Task: estimate the HSE06 ΔSCF on r²SCAN+rVV10 geometries result for a C atom (in C2H5; bonded to 3 H and C; one of 3 alike) of reacted AlEt3 (split into Al (on N) and 3 × C2H5 (on Si)) on clean (0001) surface of β-Si$_{3}$N$_{4}$ (coverage = 0.67/nm2) (remark: not checked against measurements; the surface is metastable, as it has a lower form; other products may be lower).
Answer: C 1s XPS chemical shift vs. C bonded to 3 H and one C in gaseous triethylaluminium -0.59 eV